In the lab, GaSe (phase not stated) shows an electron affinity of 3.35 eV. PBE0@PBE predicts that a sheet of gamma-GaSe (R3m) (3 layers) has an EA of 3.47 eV. rev-vdW-DF2 gives a two-dimensional structure of orthorhombic SnGePCl (Pmn2_1, No. 31) (N = 2 layers) an EA of 4.74 eV.